Calculated properties

r²SCAN+rVV10 on rev-vdW-DF2 geometries gives an ordered monolayer of the sulfonic acid C10H5F17O3S (R-SO3H → RSO3* + H*, R = 1H,1H,2H,2H-perfluorodecyl, H* on a surface anion) on bare (010) facet of the β polymorph of Ga₂O₃ (1.46 molecules per nm², 1 per cell) (remark: not checked against measurements; the uncoated surface has a lower, rebuilt form) a grafting energy per molecule from the vapour onto the ungrafted surface (favourable when negative) of -4.58 eV.